Computed values

Rb3Na3MnBr8 (R-3m) by r²SCAN+U+rVV10 -> electron mass (in the ab plane) 0.40 m_e, electron mass (along c) 0.39 m_e
CoPt₃ (Cmmm, no. 65) by r2SCAN -> interband ε2 (0.5 eV) 73, interband ε2 (0.75 eV) 56, interband ε2 (1 eV) 59, interband ε2 (1.25 eV) 47, interband ε2 (1.5 eV) 35, interband ε2 (2 eV) 23
TlRhNpS₃ (P2₁/m, no. 11) by HSE06 -> calculated band gap 0.00 eV
K₃Pm₂YSe₆ (C2/m, no. 12) by r²SCAN+rVV10 -> formation energy -2.05 eV per atom
SrPt₂Sn₄ (Pnma, no. 62) by r2SCAN -> mean Bader basin volume (Sr) 18.2 Å³, mean Bader basin volume (Pt) 25.7 Å³, mean Bader basin volume (Sn) 22.7 Å³
Cu₂InCrO₄ (P3̄m1, no. 164) by r²SCAN+U -> elastic constant (C11) 219 GPa, elastic constant (C12) 79.8 GPa, elastic constant (C13) 117 GPa, elastic constant (C33) 416 GPa, elastic constant (C44) 23.7 GPa, elastic constant (C14) -0.9 GPa
HfRh2Au (P4/mmm) by r2SCAN -> mean Bader basin volume (Hf) 12.0 Å³, mean Bader basin volume (Rh) 16.4 Å³, mean Bader basin volume (Au) 18.3 Å³
RbAl(SeO₄)₂ (P3̄m1, no. 164) by r2SCAN -> field gradient Vzz (Rb) 1.35 ×10²¹ V/m², field gradient's asymmetry (Rb) 0.00, quadrupole coupling size (Rb) 4.37 MHz, highest NQR line (Rb) 2.18 MHz, field gradient Vzz (Al) 0.28 ×10²¹ V/m², field gradient's asymmetry (Al) 0.00
Ca2Zn3 (Cmcm) by r2SCAN -> elastic constant (C44) 19.7 GPa, elastic constant (C55) 28.2 GPa, elastic constant (C66) 23.3 GPa
LiAuSe (Fddd, no. 70) by r2SCAN -> distance to the next valence band 0.00 eV
Sc₃RuPt₂Ge₃ (Amm2, no. 38) by r2SCAN -> states at the Fermi level 0.49 per eV per atom
Ag₃SnCl₇ (Cm, no. 8) by r²SCAN+rVV10 -> field gradient Vzz (Sn) 1.65 ×10²¹ V/m², field gradient's asymmetry (Sn) 0.31
CsHg2F5 (Immm) by r2SCAN -> hole mass (along c) 1.9 m_e, hole mass (along b) 8.2 m_e, hole mass (along a) 9.5 m_e
Ba₃Sn₂Sb₄ (C2/m, no. 12) by r²SCAN+rVV10 -> interband ε2 (3 eV) 14, interband ε2 (5 eV) 6.5
Cs₃KRu₂O₈ (P3̄m1, no. 164) by r2SCAN -> distance to the next valence band of its spin 0.00 eV
ScFe₂Ga (Pmma, no. 51) by r2SCAN -> mean Bader basin volume (Sc) 11.9 Å³, mean Bader basin volume (Fe) 14.1 Å³, mean Bader basin volume (Ga) 21.7 Å³